Calculated properties

r²SCAN+U run on potassium strontium nickel oxide (KSr₂Ni₂O₆) (I4/mmm) (remark: the magnetic order is undecided) finished: largest site-resolved magnetic moment = 1.07 Bohr magnetons, magnetization = 0.08 T, modulus of the electron spin polarization P(EF) = 100 %, ferromagnetic stabilization energy relative to the lowest competing magnetic order = 0.0 meV per magnetic atom
r²SCAN+rVV10 run on vanadium selenide (V₃Se₅) (C2/c) finished: largest site-resolved magnetic moment = 1.91 Bohr magnetons, magnetization = 0.36 T, modulus of the electron spin polarization P(EF) = 100 %, ferromagnetic stabilization energy relative to the lowest competing magnetic order = 6 meV per magnetic atom
r²SCAN run on strontium scandium oxide (SrSc₂O₂) (P4/nmm) finished: largest site-resolved magnetic moment = 0.15 Bohr magnetons, magnetization = 0.00 T, modulus of the electron spin polarization P(EF) = 0.00 %
r²SCAN+U run on FeAlRh2O6 (Pmma) finished: largest site-resolved magnetic moment = 3.79 Bohr magnetons, magnetization = 0.00 T, ferromagnetic stabilization energy relative to the lowest competing magnetic order = -125 meV per magnetic atom